Simulation summary

- RuPt2NiSi4 [Pm]: PBEsol mean bond length between the Ru site and its 10 nearest neighbours 2.621 Å
- RuNiGeSi [Pm]: PBE mean bond length between the Ru site and its 10 nearest neighbours 2.651 Å
- PdRu3Ge4 [Pm]: PBEsol mean bond length between the Ru site and its 10 nearest neighbours 2.707 Å
- RuPd2NiSi4 [Pm]: PBEsol mean bond length between the Ru site and its 10 nearest neighbours 2.605 Å